First-principles data

orthorhombic Cl2LiNa (space group Amm2) was studied in r2SCAN (remark: doubtful: the cell and its end members may not have kept one structure), where its E_mix (ref. LiCl and NaCl, both P63/mmc) equals 42.05 meV atom⁻¹.